Q: What does SOGGA give for a PuPt2Si2(100) slab [No. 129] (d_slab = 4.2 Å) (remark: not the ground state)?
A: The work function Φ is 4.29 eV.

Q: What does DFT (PBEsol) give for Ba2AuSe [No. 63]?
A: The θ_D from the mean sound velocity is 150.5 K.

Q: What does PET-MAD-S 1.6 (machine-learned potential) give for KAt [Fm-3m]?
A: The ΔE_f is -1.58 eV/atom.

Task: estimate the MACE-MPA-0 (machine-learned potential) result for the neutral Va_O defect (site 1 of 2) in Ba2CaRuO6 [No. 87] (vs. pure elements, 30 atoms/cell) (remark: not the ground state).
Answer: E_form 2.30 eV